Simulation summary

Formula & Symmetry & System & Method & Remark & Result \\
\hline
Ga5AlN3P3 & Cm, No. 8 & - & GGA-PBEsol & - & calculated highest occupied to lowest unoccupied eigenvalue gap 0.083 eV \\
BiSBr & P21/m, No. 11 & 2D slab, number of layers: 3 & TASK & - & CBM depth below vacuum 4.22 eV \\
BaLaAgS3 & P21/m, No. 11 & neutral V_{S} (6-fold site), 24-atom host supercell & r²SCAN & - & greatest distance moved by any host atom 0.863 Å \\
AuGaSe2 & P42/m, No. 84 & P_{Se}, 1 of 16 replaced & PBEsol+SOC & - & net μ_spin per cell 0.990 Bohr magnetons; maximum site-projected spin moment 0.265 Bohr magnetons; highest atom-resolved orbital moment m_L in absolute value 0.052 Bohr magnetons \\
RuCuZn2 & - & (110) slab, about 8 Å thick, with silver in place of the outermost copper & AM05 & - & DOS near E_F (about ±0.2 eV) 0.500 states/eV per atom \\
NiSn2 & Fm-3m, No. 225 & neutral H_{i}, 24-atom host supercell & optB88-vdW & - & DOS near E_F (about ±0.4 eV) 0.445 states/eV per atom \\
In3Ga2P2Sb3 & Cm & neutral Ga-on-P antisite (next to 4 In), 30-atom cell & HSE & doubtful: the moment doesn't fit the electron count, so bands are partly filled on this k-mesh & calculated highest occupied to lowest unoccupied eigenvalue gap 0.000 eV; net μ_spin per cell 1 Bohr magnetons; maximum site-projected spin moment 0.127 Bohr magnetons \\
KCdCO3F & P-6c2, No. 188 & N_{O}, 1 of 18 replaced & MACE-MPA-0+D3(BJ) (machine-learned potential) & - & substitution energy 4.31 eV \\
UCoGe(010) surface & Pnma, No. 62 & film 8.7 angstroms in thickness & BEEF-vdW & - & DOS near E_F (about ±0.2 eV) 1.487 states/eV per atom; degree of spin polarisation around E_F 53.33 %; maximum site-projected spin moment 1.750 Bohr magnetons \\
Ba3SiO5 & I4/mcm, No. 140 & Ag_{Si}, 1 of 4 replaced & HSE & - & calculated widest band gap in the vicinity of the Fermi level 2.724 eV; calculated highest occupied to lowest unoccupied eigenvalue gap 0.000 eV; net μ_spin per cell 1 Bohr magnetons; maximum site-projected spin moment 0.338 Bohr magnetons \\
BaPd2Al5(010) surface & Immm, No. 71 & film 14.6 angstroms in thickness & HSE & - & electron work function 3.33 eV \\
MgAg8Sn2(110) surface & C2/m, No. 12 & film 3.9 angstroms in thickness & HSE12s & - & calculated band gap 0.00 eV \\
MnGeCl4 & C2/m, No. 12 & 2D slab, number of layers: 2 & rVV10 & - & ionization potential (IP) 6.51 eV \\
φ-AgIn2 & I4/mcm & - & LDA & - & DOS near E_F (about ±0.4 eV) 0.404 states/eV per atom \\
VPd2NiGe2 & P-4m2, No. 115 & - & optB88-vdW & doubtful: it includes the strain energy of another functional's geometry & ΔE_f -0.16 eV per atom \\
Ba2P & Fd-3m & (001) surface, 9.8 Å film & r²SCAN & - & surface energy 0.32 J m⁻² \\
Cu2SnCl6 & R-3, No. 148 & - & LDA & doubtful: it includes the strain energy of another functional's geometry & ΔE_f -0.87 eV per atom \\
V2Fe(11-20) surface & P-3m1, No. 164 & film 8.1 angstroms in thickness & r²SCAN+rVV10 & - & calculated band gap 0.00 eV \\
YZrMo4 & F-43m & neutral Y vacancy, 24-atom cell, from the pure elements & rMS-RPBEl & - & formation energy 4.93 eV \\
Mn2Fe3PtNi2 & Pm, No. 6 & neutral Fe_{Pt}, vs. pure elements, 32 atoms/cell & r²SCAN+rVV10 & doubtful: it includes the strain energy of another functional's geometry & formation energy 1.29 eV \\
VW3Cr4 & P4/mmm & (110) surface, 4.2 Å film & HSE & - & calculated band gap 0.00 eV \\
KNbO3 & Fd-3m & Zr substituting for Nb, 1 in 8 & r²SCAN & - & net μ_spin per cell 1 Bohr magnetons; maximum site-projected spin moment 0.062 Bohr magnetons \\
Cd3HgS2Te2(11-20) surface & P3m1, No. 156 & film 10.9 angstroms in thickness & GGA-PBEsol & - & CBM depth below vacuum 4.22 eV \\
Sc4RhInGa2(10-10) surface & R-3m, No. 166 & film 5.5 angstroms in thickness & HSE & - & calculated band gap 0.00 eV \\